Calculated properties

## SnPbSi3Ge5 [Cm, no. 8]
rSCAN results
remark: doubtful: it includes the strain energy of another functional's geometry
alloy formation enthalpy from the Cm parent compounds Sn2Si3Ge5 and Pb2Si3Ge5: 1.515 meV per atom